When BeCdGe2P4 in No. 82 is calculated with MACE-MPA-0 (machine-learned potential), the bulk modulus K is 67 GPa.
When Hf2N3Sc in No. 164 is calculated with PET-MAD-S 1.6 (machine-learned potential), the bulk modulus K is 224 GPa.
When S2SeY2 in No. 71 is calculated with PET-OMAD-S (machine-learned potential), the bulk modulus K is 53 GPa.
We ran DFT (PBEsol) on MoNb5N6 in P-62m and found that its bulk modulus K is 348 GPa.
We ran DFT (PBEsol) on Rb4SeTe in P4/mmm and found that its bulk modulus K is 14 GPa.
When LaNbSe4 in No. 15 is calculated with DFT (PBEsol), the bulk modulus K is 61 GPa.
When Ba4Hf3O12Ti in No. 38 is calculated with DFT (PBEsol), the bulk modulus K is 157 GPa.
We ran DFT (PBEsol) on AgCdScSe3 in No. 8 and found that its bulk modulus K is 54 GPa.
We ran HISS on Ga2LaY in No. 123 and found that its bulk modulus K is 63 GPa.
When Mo2NiRh in No. 47 is calculated with DFT-LDA, the bulk modulus K is 294 GPa.
When CaCdOTe in P63mc is calculated with SG4, the bulk modulus K is 52 GPa.
We ran DFT (PBEsol) on Cl8CsRb3 in No. 8 and found that its bulk modulus K is 13 GPa.
We ran HSE06 hybrid DFT on AlAuSc2 in No. 123 and found that its bulk modulus K is 90 GPa.
When CdSiSr in No. 194 is calculated with HSE06 hybrid DFT, the bulk modulus K is 46 GPa.
When BaInZn3 in No. 107 is calculated with DFT (PBEsol), the bulk modulus K is 49 GPa.
We ran MACE-MPA-0 (machine-learned potential) on As2GeIn2Sn in No. 1 and found that its bulk modulus K is 34 GPa.